Task: estimate the r2SCAN+rVV10 result for a (001)-oriented SrRuO<sub>3</sub>/P4mm-BaTiO<sub>3</sub>/SrRuO<sub>3</sub> heterostructure with RuO<sub>2</sub>-terminated electrodes under short-circuit boundary conditions (17 cation planes thick, ending in BaO, at -2% biaxial strain, cubic perovskite SrRuO3 strained to fit the film, abrupt single-domain model, at the interface that the polarization points toward) (remark: not checked against measurements).
Answer: areal number density of film O to electrode Ru contacts 6.6 per nm², length of the shortest contact between oxygen in the film and ruthenium in the electrode 2.12 Å, mean contact distance between the film's oxygen and the electrode's ruthenium atoms 2.12 Å, areal number density of film Ba to electrode O contacts 26.5 per nm², length of the shortest contact between barium in the film and oxygen in the electrode 2.77 Å and mean contact distance between the film's barium and the electrode's oxygen atoms 2.77 Å

Q: What does r2SCAN+rVV10 give for a short-circuited Ru(0001)/Hf<sub>0.5</sub>Zr<sub>0.5</sub>O<sub>2</sub>(111)/Ru(0001) capacitor with a polar Pca2_1 film (6 cation planes thick, ordered alloy, hcp Ru strained to fit the film, abrupt single-domain model, polarization counted from cubic fluorite, with Y in place of all the outermost cations and 1/2 O removed for each outermost cation at its top interface, polarized away from the top interface, at the interface that the polarization points toward) (remark: not checked against measurements)?
A: The areal number density of film O to electrode Ru contacts is 6.6 per nm², the length of the shortest contact between oxygen in the film and ruthenium in the electrode is 2.05 Å, the mean contact distance between the film's oxygen and the electrode's ruthenium atoms is 2.09 Å, the areal number density of film Zr to electrode Ru contacts is 17.7 per nm², the length of the shortest contact between zirconium in the film and ruthenium in the electrode is 2.98 Å and the mean contact distance between the film's zirconium and the electrode's ruthenium atoms is 3.42 Å.